{"formula": "gaseous RuF3(OH)⁻", "case": "quartet, anion of: trifluoro(hydroxo)ruthenium", "xc": "ωB97X-D3(BJ)", "largest F-Ru-O angle [degrees]": 178}